SiO2 on Si(001) (model 2), Si atom (bonded to 3 Si at 2.35 to 2.41 Å; 0.0 Å from the defect's centre; 0.9 Å into the Si from the interface) at a Si dangling bond (backed by three Si, a model of the Pb1 centre) (charge -1; 0.9 Å into the Si from the interface) in a stack
functional: r2SCAN ΔSCF on HSE06 geometries
remark: atoms' shifts narrowly missed their lab check; one small model of the interface; the frozen core made Si's shifts 12% too large in test molecules
Si 2p binding energy shift with respect to the average in the interior of defect-free silicon: -1.49 eV